PuIn3Sc2Te6 [C2/m]; r²SCAN+rVV10; d_NN(Sc–Te): 2.95 angstrom; d_NN(Pu–Te): 3.11 angstrom; d_NN(In–Te): 3.26 angstrom